{"formula": "In4Ga2PAs5", "sg": "C2", "case": "Sn substituting for In (next to 3 As and 1 P), 1 in 12", "xc": "r2SCAN", "remark": "doubtful", "ΔE_sub [eV]": 1.04}
{"formula": "Sr2TeBr2", "sg": "No. 164", "case": "neutral Br vacancy, 30-atom supercell, elemental reference states", "xc": "MACE-MPA-0 (machine-learned potential)", "remark": "doubtful: it includes the strain energy of another functional's geometry", "E_form [eV]": 3.61}
{"formula": "Ti3Sb", "sg": "I4/mcm", "xc": "r2SCAN", "E_form [eV per atom]": -0.37}
{"formula": "PtAg2", "sg": "P2/m", "case": "(100) surface, 6.9 Å film", "xc": "EAM (force field)", "E_surf [J/m^2]": 1.11}
{"formula": "ordered Ba0.5Sr0.5PdP", "sg": "No. 164", "case": "(11-20) slab, slab thickness = 6.2 Å", "xc": "WC", "electron work function [eV]": 2.75}
{"formula": "intermetallic TiPd6In", "sg": "No. 123", "case": "Nb on the Ti site, 1 of 4 replaced", "xc": "r2SCAN", "length of lattice vector a [angstrom]": 3.953, "unit cell dimension c [angstrom]": 7.896, "⟨dNN⟩ (dopant site, 12-fold coordination) [angstrom]": 2.757, "volume change per atom [%]": 0.394}
{"formula": "intermetallic BaSr3Pd", "sg": "No. 221", "case": "Ag on the Pd site, doped with 25% silver", "xc": "PBEsol", "D(E) averaged from about 0.4 eV below to about 0.4 eV above EF [states/eV per atom]": 0.888}
{"formula": "Y3PtGa3Sn2", "sg": "P-62m", "xc": "HSE06", "computed Eg [eV]": 0.00}
{"formula": "Mg2SiO4", "sg": "Fd-3m", "case": "Pt substituting for Mg, 1 in 16", "xc": "r2SCAN", "net spin magnetization integrated over the cell [μ_B]": 2, "maximum local spin moment [μ_B]": 1.283}
{"formula": "BeCd2O3 (beryllium cadmium oxide)", "sg": "No. 36", "case": "(110) slab, slab thickness = 10.0 Å", "xc": "HSE12", "computed Eg [eV]": 2.19}
{"formula": "CaPS3", "sg": "No. 148", "case": "neutral P-on-S antisite, 40-atom host supercell", "xc": "HSE06+D3(BJ)", "computed maximum bandgap in the neighbourhood of the Fermi energy [eV]": 1.712, "computed occupied-unoccupied gap [eV]": 1.371, "net spin magnetization integrated over the cell [μ_B]": 1, "maximum local spin moment [μ_B]": 0.363}
{"formula": "K3ZrTa2O9 (potassium zirconium tantalum oxide)", "sg": "No. 164", "case": "neutral K vacancy (site 1 of 2), 45-atom host supercell", "xc": "HSE06", "D(E) averaged from about 0.4 eV below to about 0.4 eV above EF [states/eV per atom]": 0.377}
{"formula": "SrSbS2I", "sg": "P21/m", "case": "(010) surface, 10.5 Å film", "xc": "HISS", "computed Eg [eV]": 2.86}
{"formula": "LiTl2TiCl6 (lithium thallium titanium chloride)", "sg": "No. 148", "xc": "r2SCAN", "net magnetization [μB/atom]": 0.10}
{"formula": "SrPdAuAs2 (strontium palladium gold arsenide)", "case": "(100) surface slab, thickness ≈ 9 Å, indices referred to the ordered cell", "xc": "HSE06", "computed Eg [eV]": 0.00}
{"formula": "MgCd4S3Se2", "sg": "P1", "case": "neutral Se-on-S antisite (next to 1 Cd and 3 Mg), 30-atom cell, from the pure elements", "xc": "PBEsol", "E_form [eV]": 0.29}
{"formula": "VSiTe", "sg": "No. 129", "case": "I on the Te site, 1 of 8 replaced", "xc": "rVV10", "D(E) averaged from about 0.4 eV below to about 0.4 eV above EF [states/eV per atom]": 0.661}
{"formula": "HfZr4Se7Te3", "sg": "P3m1", "case": "Bi substituting for Zr (site 1 of 4), 25% Bi", "xc": "LDA", "D(E) averaged from about 0.4 eV below to about 0.4 eV above EF [states/eV per atom]": 0.304}
{"formula": "antiperovskite La3AlN", "case": "Ga on the Al site, 1 of 8 replaced", "xc": "r2SCAN", "length of lattice vector a [angstrom]": 5.098, "⟨dNN⟩ (dopant site, 12-fold coordination) [angstrom]": 3.599, "volume change per atom [%]": -0.224}
{"formula": "AgAuSnTiTe4", "sg": "No. 5", "xc": "HSE06", "remark": "doubtful: it includes the strain energy of another functional's geometry", "E_mix (ref. Ag2SnTiTe4 and Au2SnTiTe4, both Fmm2) [meV atom⁻¹]": 0.609}
{"formula": "ZrBrCl", "case": "neutral Cl-on-Br antisite in a sheet, 36-atom cell", "xc": "r²SCAN+rVV10+SOC", "remark": "doubtful", "valence band maximum below the vacuum level [eV]": 4.18}
{"formula": "ordered W0.75Mo0.25", "sg": "No. 12", "case": "Nb on the Mo site, 1 of 8 replaced", "xc": "r2SCAN", "ΔE_sub [eV]": -0.36}
{"formula": "GeI2 (germanium diiodide)", "sg": "No. 164", "case": "2D sheet, 1-layer", "xc": "HSE12s", "electron affinity (EA) [eV]": 3.58}
{"formula": "intermetallic IrPd3Al4", "sg": "No. 146", "case": "neutral Ir vacancy, 32-atom supercell, elemental reference states", "xc": "MACE-MPA-0 (machine-learned potential)", "E_form [eV]": 2.22}
{"formula": "ordered Ga2S1.5Te1.5", "sg": "No. 8", "case": "2D sheet, 1-layer", "xc": "HSE06+D3(BJ)", "remark": "doubtful", "electron work function [eV]": 5.03}
{"formula": "Sr2AgSn5", "sg": "I4mm", "xc": "HSE06", "D(E) averaged from about 0.4 eV below to about 0.4 eV above EF [states/eV per atom]": 0.353}
{"formula": "LaAs5 (lanthanum arsenide)", "sg": "No. 11", "case": "neutral As vacancy (3-fold site), 36-atom host supercell", "xc": "r2SCAN", "largest atomic shift in the host crystal [angstrom]": 2.007}
{"formula": "intermetallic Au4InSn2", "sg": "No. 55", "xc": "r2SCAN", "length of lattice vector a [angstrom]": 7.647, "unit-cell parameter b [angstrom]": 10.32, "unit cell dimension c [angstrom]": 4.044}
{"formula": "TlCuF3 (thallium copper fluoride)", "sg": "No. 140", "case": "neutral Tl vacancy, 30-atom host supercell", "xc": "HSE06", "D(E) averaged from about 0.4 eV below to about 0.4 eV above EF [states/eV per atom]": 0.168}
{"formula": "Ca4IrO6", "sg": "R-3c", "case": "Ba substituting for Ca (6-fold site), 1 in 16", "xc": "TM", "remark": "doubtful: it includes the strain energy of another functional's geometry", "ΔE_sub [eV]": 1.97}
{"formula": "intermetallic Ca2AuCu", "sg": "No. 123", "case": "neutral Au vacancy, 32-atom host supercell", "xc": "r2SCAN", "mean outward displacement of first-shell atoms from the defect site [angstrom]": 0.014, "largest atomic shift in the host crystal [angstrom]": 0.034}
{"formula": "ordered Hf0.75Ti0.25S1.5Se0.5", "sg": "No. 8", "xc": "PET-OMat-S+D3(BJ) (machine-learned potential)", "volume per atom [Å3/atom]": 21.5}